First-principles data

formula & system & functional & conduction band minimum below the vacuum level [eV] \\
\hline
triclinic NbS₃ & atomically thin sheet, 1L & HSE06+D3 & 4.09 \\